Simulation summary

* ScInGa2O6 (R3), +2% uniaxial strain along [1-100], other dimensions held: DFT (PBEsol) calculated smallest direct gap 2.744 eV
* Cs2Ge2Cl3I3 (No. 115): DFT (PBEsol) hole mass (harmonic mean over directions) 0.041 m_e
* HfZr2CN2 (P3m1): r2SCAN meta-GGA density of states within about 0.2 eV of the Fermi level 0.275 states/eV per atom
* SnC (F-43m), on the lattice of TiC: optB88-vdW hole mass (harmonic mean over directions) 0.342 m_e, shear modulus (Hill average) 102.2 GPa, Young's modulus (Hill average) 274.6 GPa, elastic constant C11 365.3 GPa, elastic constant C12 256.3 GPa, elastic constant C44 155.5 GPa